{"formula": "Q³ α-cristobalite SiO₂(101) surface (4.9 SiOH nm⁻²)", "case": "band of the O-H stretch of weakly hydrogen-bonded OH bonded to Si (the higher in wavenumber of 2 such; 2 modes per cell) at the reacting site before the step Hf-O-H* + ZrCl4 → Hf-O-ZrCl3* + HCl (earlier: HfCl4 binds at O-H and loses Cl as HCl, then H2O replaces the grafted group's Cl with OH, releasing HCl (three times)), simulation cell of 1.6 nm²", "xc": "DFT-PBEsol", "remark": "not checked against measurements; rough, from few k-points", "IR band intensity per simulation cell (sum over both field directions parallel to the surface) [km/mol]": 670}
{"formula": "β-Si3N4(0001) with 6.0 NH2 and 6.0 NH per nm²", "case": "band of the antisymmetric N-H stretch of weakly hydrogen-bonded NH2 bonded to Si (2 modes per cell) at the reacting site after the step N-MoF5* + NH3 → N-MoF4(NH2)* + HF (earlier: MoF6 binds at N-H and loses F as HF; one surface proton had also moved), 1.5 nm² cell", "xc": "DFT-PBEsol", "remark": "not checked against measurements; the product may have lower forms", "out-of-plane IR intensity per cell [km/mol]": 14}
{"formula": "amorphous InGaZnO4 with 6.9 OH per nm²", "case": "band of the bend of OH bonded to two Zn (the higher in wavenumber of 2 such; one mode per cell) at the reacting site after the step O-H* + Si(OEt)4 → O-Si(OEt)3* + EtOH, 1.2 nm² cell", "xc": "rev-vdW-DF2", "remark": "not checked against measurements; one small patch, and a learned potential made the glass; the product may have lower forms", "out-of-plane IR intensity per cell [km/mol]": 0.4}
{"formula": "hydroxylated monoclinic HfO2(-111), with 2.3 terminal OH and 2.3 bridging OH per nm²", "case": "band of the symmetric N-C stretch of CH3 bonded to N (one mode per cell) at the reacting site after the step O-H* + SiMe2(NMe2)2 → O-SiMe2(NMe2)* + HNMe2, 1.3 nm² cell", "xc": "DFT-PBEsol", "remark": "not checked against measurements; the product may have lower forms; rough, from few k-points", "IR band intensity per simulation cell (sum over both field directions parallel to the surface) [km/mol]": 63}
{"formula": "bare silicon (001) surface with a 2×1 reconstruction", "case": "band of the bend of OH bonded to Ge (one mode per cell) at the reacting site after the step H2O(g) → OH* + H* (at neighbouring atoms of two dimers in one row (bare Ge and bare Ge)), simulation cell of 2.4 nm²", "xc": "DFT-PBEsol", "remark": "not checked against measurements; the product may have lower forms; rough, from few k-points", "IR band intensity per simulation cell (sum over both field directions parallel to the surface) [km/mol]": 13}